[DD-RSH-CAM with spin-orbit coupling] tristrontium aluminate (R-3m): calculated band gap = 6.9 eV; vs experimental value: Sr3Al2O6 (Pa-3): band gap 6.3 eV
[r2SCAN meta-GGA] Gd4AsSe3 (I4/mmm): density = 7.85 g/cm³, energy above competing phases = 1 meV/atom, cohesive energy = 5.32 eV/atom, states at Fermi level = 0.44 per eV per atom
[r²SCAN+rVV10] Sc3Sb2S (P-3m1), (10-12) surface: work function = 3.7 eV
[r2SCAN meta-GGA] LuMn3B2 (P6/mmm): magnetic moment = 1.1 μB per atom
[r²SCAN+U] potassium ozonide (I4/mcm): magnetic moment = 0.0 μB per atom
[r2SCAN meta-GGA] Ba2SrB18 (P4/mmm): volume = 11 Å³ per atom
[r2SCAN meta-GGA] MgZrN2 (I41/amd): lattice thermal conductivity in its best direction at 300 K by the Boltzmann equation in r2SCAN = 13.10 W/(m K)
[HSE06 hybrid DFT] Ga2TeS (P3m1): calculated band gap = 1.3 eV
[Eliashberg theory (on r²SCAN's linear response, with PBEsol's spin-orbit correction)] TaNbN (P4/nmm): Sommerfeld coefficient γ in r2SCAN, with any correction for spin-orbit coupling = 5.33 mJ/(mol K²), superconducting temperature by anisotropic Eliashberg theory in r2SCAN, with any correction for spin-orbit coupling = 3.7 K, electron-phonon coupling λ = 0.574, superconducting temperature by isotropic Eliashberg theory in r2SCAN, with any correction for spin-orbit coupling = 2.7 K, spread of the superconducting gap over the Fermi surface in r2SCAN, with any correction for spin-orbit coupling = 101 %, London penetration depth without defects in r2SCAN, with any correction for spin-orbit coupling = 46 nm
[evGW0] MgHfN2 (R-3m): calculated band gap = 2.5 eV
[the Bethe-Salpeter equation (on r²SCAN's bands)] CsBrF6 (R-3): binding energy of the lowest singlet exciton by the Bethe-Salpeter equation = 2.798 eV, height of the lowest singlet exciton above the lowest triplet = 1739.1 meV, best-polarised oscillator strength of the first bright exciton = 2.1 per nm³, total oscillator strength of the first bright exciton = 1.40 per nm³, separation of the lowest singlet from the first that isn't dark = 0.000 meV, height of the first bright exciton above the lowest singlet = 0.000 meV
[r2SCAN meta-GGA] Hf2C (Fd-3m): density = 12.41 g/cm³, cohesive energy = 7.55 eV/atom, states at Fermi level = 0.321 per eV per atom